Simulation summary

* tetragonal Sr2As(100) surface in #139, slab thickness = 4.8 Å: HSEsol valence band maximum below the vacuum level 2.19 eV
* MgZn3O4 in I4/mmm, (100) surface, 4.3 Å film: r²SCAN+D4 valence band maximum below the vacuum level 4.98 eV